DFT results

We ran r2SCAN on Fe4CuZn4 (No. 139) and found that its unscreened free-electron (Drude) plasma energy is 6.51 eV, its minimum unscreened ħω_p over polarizations is 6.29 eV, its energy of the lowest-lying plasmon is 14.37 eV, its −ε′/ε″ (633 nm) is 0.41, its absorptance averaged over the solar spectrum in the opaque limit is 34 % and its luminous transmittance of a 10 nm thick film is 31 %.
When CaLa2Ni (No. 63) is calculated with r2SCAN, the unscreened free-electron (Drude) plasma energy is 2.80 eV, the minimum unscreened ħω_p over polarizations is 2.11 eV, the energy of the lowest-lying plasmon is 10.77 eV, the −ε′/ε″ (633 nm) is 0.14, the absorptance averaged over the solar spectrum in the opaque limit is 42 % and the luminous transmittance of a 10 nm thick film is 27 %.
When ScHf5Zn6 (Immm) is calculated with r2SCAN, the unscreened free-electron (Drude) plasma energy is 2.83 eV, the minimum unscreened ħω_p over polarizations is 2.57 eV, the energy of the lowest-lying plasmon is 14.90 eV, the absorptance averaged over the solar spectrum in the opaque limit is 45 %, the luminous transmittance of a 10 nm thick film is 19 % and the hyperbolic window width is 0.00 eV.
When YPt7 (No. 225) is calculated with r2SCAN, the unscreened free-electron (Drude) plasma energy is 5.76 eV, the energy of the lowest-lying plasmon is 22.66 eV, the −ε′/ε″ (633 nm) is 0.84, the absorptance averaged over the solar spectrum in the opaque limit is 28 %, the luminous transmittance of a 10 nm thick film is 29 % and the mean interband ε″ (800–2500 nm) is 57.
We ran r2SCAN on CaAu11In (No. 12) and found that its unscreened free-electron (Drude) plasma energy is 5.32 eV, its minimum unscreened ħω_p over polarizations is 4.57 eV, its −ε′/ε″ (633 nm) is 1.3, its absorptance averaged over the solar spectrum in the opaque limit is 28 %, its luminous transmittance of a 10 nm thick film is 37 % and its hyperbolic window width is 0.00 eV.
When Cu3Sn4O12 (No. 204) is calculated with r2SCAN, the unscreened free-electron (Drude) plasma energy is 0.90 eV, the energy of the lowest-lying plasmon is 0.41 eV, the onset of interband transitions is 1.33 eV, the optical transparency window width ΔE above the plasmon is 0.92 eV, the absorptance averaged over the solar spectrum in the opaque limit is 80 % and the luminous transmittance of a 10 nm thick film is 66 %.
When HfPd5Ge (No. 123) is calculated with r2SCAN, the unscreened free-electron (Drude) plasma energy is 2.94 eV, the minimum unscreened ħω_p over polarizations is 2.83 eV, the absorptance averaged over the solar spectrum in the opaque limit is 44 %, the luminous transmittance of a 10 nm thick film is 13 %, the hyperbolic window width is 0.00 eV and the mean interband ε″ (800–2500 nm) is 19.
We ran r2SCAN on La4PtAgAu2 (No. 166) and found that its unscreened free-electron (Drude) plasma energy is 4.36 eV, its minimum unscreened ħω_p over polarizations is 4.15 eV, its energy of the lowest-lying plasmon is 11.47 eV, its −ε′/ε″ (633 nm) is 0.34, its absorptance averaged over the solar spectrum in the opaque limit is 41 % and its luminous transmittance of a 10 nm thick film is 36 %.
When NbCu (Cmcm) is calculated with r2SCAN, the unscreened free-electron (Drude) plasma energy is 5.53 eV, the minimum unscreened ħω_p over polarizations is 3.55 eV, the energy of the lowest-lying plasmon is 16.57 eV, the −ε′/ε″ (633 nm) is 0.40, the absorptance averaged over the solar spectrum in the opaque limit is 35 % and the luminous transmittance of a 10 nm thick film is 21 %.
We ran r2SCAN on Zr4BiAsP2 (No. 187) and found that its unscreened free-electron (Drude) plasma energy is 2.39 eV, its minimum unscreened ħω_p over polarizations is 1.76 eV, its energy of the lowest-lying plasmon is 18.32 eV, its absorptance averaged over the solar spectrum in the opaque limit is 46 %, its luminous transmittance of a 10 nm thick film is 24 % and its hyperbolic window width is 0.00 eV.
We ran r2SCAN+rVV10 on RhRuTe6 (P-1) and found that its unscreened free-electron (Drude) plasma energy is 2.65 eV, its minimum unscreened ħω_p over polarizations is 2.26 eV, its energy of the lowest-lying plasmon is 18.90 eV, its absorptance averaged over the solar spectrum in the opaque limit is 47 %, its luminous transmittance of a 10 nm thick film is 17 % and its hyperbolic window width is 0.00 eV.
We ran r2SCAN on Hf2Rh5AlB2 (P4/mbm) and found that its unscreened free-electron (Drude) plasma energy is 4.04 eV, its minimum unscreened ħω_p over polarizations is 1.96 eV, its energy of the lowest-lying plasmon is 14.82 eV, its absorptance averaged over the solar spectrum in the opaque limit is 47 %, its luminous transmittance of a 10 nm thick film is 26 % and its hyperbolic window width is 0.00 eV.
We ran r2SCAN on YCoC (No. 123) and found that its unscreened free-electron (Drude) plasma energy is 2.35 eV, its minimum unscreened ħω_p over polarizations is 1.80 eV, its energy of the lowest-lying plasmon is 16.27 eV, its −ε′/ε″ (633 nm) is 0.01, its absorptance averaged over the solar spectrum in the opaque limit is 50 % and its luminous transmittance of a 10 nm thick film is 28 %.
We ran r2SCAN on YPd3Sn2 (No. 194) and found that its unscreened free-electron (Drude) plasma energy is 5.02 eV, its minimum unscreened ħω_p over polarizations is 4.75 eV, its energy of the lowest-lying plasmon is 12.50 eV, its −ε′/ε″ (633 nm) is 0.30, its absorptance averaged over the solar spectrum in the opaque limit is 39 % and its luminous transmittance of a 10 nm thick film is 35 %.
When La8Ag2Au (C2/m) is calculated with r2SCAN, the unscreened free-electron (Drude) plasma energy is 2.36 eV, the minimum unscreened ħω_p over polarizations is 2.06 eV, the energy of the lowest-lying plasmon is 11.07 eV, the −ε′/ε″ (633 nm) is 0.62, the absorptance averaged over the solar spectrum in the opaque limit is 33 % and the luminous transmittance of a 10 nm thick film is 24 %.
We ran r2SCAN on Ca2Ag2Ge (C2/m) and found that its unscreened free-electron (Drude) plasma energy is 3.35 eV, its minimum unscreened ħω_p over polarizations is 2.28 eV, its energy of the lowest-lying plasmon is 11.06 eV, its −ε′/ε″ (633 nm) is 0.12, its absorptance averaged over the solar spectrum in the opaque limit is 44 % and its luminous transmittance of a 10 nm thick film is 34 %.